Task: estimate the r2SCAN result for Ti on Si's site near the interface of SiO2 on Si(001) (model 3) (1.6 Å into the amorphous SiO2 from interface 2, at a site bonded to 4 O) (remark: one site in one model; shallow levels aren't counted).
Answer: thermodynamically stable charge state across the entire band gap of Si 0.00 e